DFT results

We ran DFT-PBEsol on SnNbO3 [Pm-3m] (remark: without LO-TO splitting) and found that its maximum zone-center phonon frequency (no LO-TO splitting) is 558 cm⁻¹.

When In3Al2Sb5 [Imm2] is calculated with DFT-PBEsol, the D_calc is 5.197 g/cm3, the average nearest-neighbor distance ⟨d_NN⟩ is 2.710 angstrom, the length of lattice vector a is 4.504 angstrom, the unit cell dimension b is 22.48 angstrom, the c lattice constant is 6.357 angstrom and the mean distance d_avg of the 4 nearest atoms from the Sb site is 2.756 angstrom.

We ran WC on the magnesium mercury zinc sulfide MgHgZn2S4 [No. 156] (P3m1-ordered, unlike-pair fraction 30%) (remark: doubtful: it includes the strain energy of another functional's geometry) and found that its energy measured from that of the P3m1 ordering with an unlike-pair fraction of 20% is 0.955 meV/atom.

When Mo4S7Se [No. 156] (under 4 GPa pressure) is calculated with optB88-vdW, the computed E_g is 0.37 eV.

We ran MACE-MPA-0 (machine-learned potential) on SnGeTe2 [No. 166] (remark: without LO-TO splitting) and found that its maximum zone-center phonon frequency (no LO-TO splitting) is 141 cm⁻¹.

When the yttrium aluminum gallium nitride Y4AlGaN6 [No. 8] (using the In4AlGaN6 cell parameters) is calculated with HSE03, the computed E_g is 2.73 eV.

We ran SCAN on the zirconium tungsten nitride ZrWN2 [No. 174] (biaxial ε_∥ = -2%, (0001) plane) and found that its DOS within ~0.4 eV of E_F is 0.152 states/eV per atom.

We ran DFT-PBE on zincblende SiSn (uniaxial [111] strain of +2%, laterally clamped) and found that its average nearest-neighbor distance ⟨d_NN⟩ is 2.640 angstrom, its shortest bond length from Si to its first coordination sphere is 2.640 angstrom and its maximum distance from Si to its first-shell neighbors is 2.663 angstrom.

We ran SevenNet-0 (machine-learned potential) on MgZnSiO4 [Imma] (remark: without LO-TO splitting) and found that its maximum zone-center phonon frequency (no LO-TO splitting) is 803 cm⁻¹.

When tin dioxide [No. 5] (biaxial ε_∥ = +2%, (001) plane) is calculated with DFT-PBEsol, the length of lattice vector a is 8.871 angstrom, the unit cell dimension b is 14.41 angstrom, the c lattice constant is 5.663 angstrom, the D_calc is 3.045 g/cm3, the average nearest-neighbor distance ⟨d_NN⟩ is 1.950 angstrom and the shortest bond length from O to its first coordination sphere is 1.939 angstrom. Experimentally, unstrained SnO2 (cassiterite, P42/mnm) has a density of 6.9 g/cm³ (average for mineral).

When AgEuHfWO6 [No. 216] (using the NaEuHfWO6 cell parameters) is calculated with DFT-PBEsol, the magnetic moment per atom is 0.68 μ_B/atom.

We ran DFT-r2SCAN on Zn4Ta2O9 [P-3c1] (-0.5% biaxial strain in the (0001) plane) and found that its electron band mass is 0.54 m0.

We ran DFT-PBEsol on MnCoPd3Pt3 intermetallic [No. 115] and found that its D_calc is 14.87 g/cm3, its average nearest-neighbor distance ⟨d_NN⟩ is 2.705 angstrom, its length of lattice vector a is 3.836 angstrom, its c lattice constant is 7.727 angstrom and its mean distance d_avg of the 12 nearest atoms from the Pt site is 2.715 angstrom.

We ran MACE-MPA-0 (machine-learned potential) on thortveitite-type indium germanate and found that its formation enthalpy is -1.79 eV/atom.

We ran PET-OMat-S (machine-learned potential) on the palladium cobalt germanide PdCo3Ge4 [No. 6] and found that its G_Hill is 57.76 GPa, its E_VRH is 152.9 GPa, its Hill-averaged Poisson ratio is 0.324, its speed of sound (longitudinal, polycrystalline) is 5.125 km/s, its transverse wave speed c_T in a polycrystalline solid is 2.615 km/s and its Debye characteristic temperature from elastic data is 361.1 K.

When WMo4As4P [No. 8] (biaxial ε_∥ = +1.6%, (001) plane) is calculated with DFT-PBEsol, the DOS within ~0.2 eV of E_F is 0.451 states/eV per atom, the energy relative to the unstrained structure is 10.28 meV/atom and the avg. in-plane stress (+ = tension) is 6.536 GPa.